MgCdS2 (space group P3m1) by GGA-PBEsol → V/N 24 Å³ per atom